We ran MS-PBEl on hexagonal Ag3Cd (P-6m2, hexagonal) and found that its average volume per atom is 18.0 A^3/atom.

We ran HSE03+SOC on tetragonal RbKCs2S2 (P-4m2, tetragonal) and found that its average volume per atom is 41.5 A^3/atom.

When L10 NiFe (P4/mmm) (+3.6% shear strain between [001] and [100]) is calculated with HSE06 hybrid DFT, the min. optical phonon freq. at Γ (imag. as negative) is 215.2 cm^-1.

We ran MGGAC on TaRuAs (F-43m) (+1.5% biaxial strain in the (111) plane) and found that its calculated band-gap energy is 0.92 eV.